First-principles data

Calculations on K2 La1 Pa1 Se4 in No. 10 with r2SCAN+rVV10 yield a nearest neighbours (Pa–Se) of 2.94 Å, a nearest neighbours (La–Se) of 3.02 Å and a nearest neighbours (K–Se) of 3.26 Å.